{"compound": "Ga₄CoIrSc₂", "space_group": "Amm2, no. 38", "method": "DFT (r2SCAN)", "unit-cell parameter a [Å]": 6.593, "unit cell dimension b [Å]": 4.086, "cell length c [Å]": 9.544, "ρ_calc [g/cm3]": 8.008, "average nearest-neighbor distance [Å]": 2.518}